DFT results

formula & space group & functional & E_hull [meV/atom] & E_coh [eV per atom] & ρ [g/cc] & DFT+SOC formation energy [eV per atom] \\
\hline
SrAgSb & P6_3/mmc & r²SCAN+rVV10 & 0.0 & 3.51 & 6.27 & -0.870 \\